First-principles data

pristine molybdenum (110) substrate, surface Mo atom (bonded to 10 Mo, and to O of the adsorbate; 0.1 Å above the adsorbate-free surface's top heavy atom; one of 2 alike) beside intact adsorbed BuPO3H2, adsorption density 0.65 nm⁻² / r2SCAN ΔSCF on r2SCAN+rVV10 geometries (remark: its lab check passed, but had no case like this) / Mo 3d5/2 binding energy (referenced to the Fermi level, calibrated to one measured line): 227.77 eV / molybdenum 3d5/2 core-electron binding energy shift (ΔCEBE) from the same level in the substrate: -0.13 eV / ΔBE_initial(Mo 3d5/2) vs. substrate peak: 0.03 eV / Mo 3d5/2 core-level shift from the substrate line (final-state part only): -0.16 eV